DFT results

| crystal | case | method | remark | ¹⁷O Fermi contact term [MHz] | ¹⁷O anisotropic hfi parameter (A∥ − a)/2 [MHz] | e²qQ/h for ¹⁷O [MHz] | Voronoi atomic spin population ρ [electrons] |
|---|---|---|---|---|---|---|---|
| baddeleyite-type HfO2 | nearest-neighbor N_O–Li_i pair, charge +1, spin 1/2, on the O site with 3 Hf at a mean 2.08 Å, about C1 symmetry, nucleus: O with 3 Hf at 2.07 to 2.15 Å and 1 Li at 2.27 Å, 2.67 Å from the atom with the most spin | PBEsol on HSE06 geometries | this charge is never the stable one | -12.1 | -8.41 | -1.32 | 0.053 |